DFT results

[LDA] Mg3HgZn4Se8 (P3m1), -3% biaxial strain parallel to (0001): calculated direct gap E_g,dir = 0.306 eV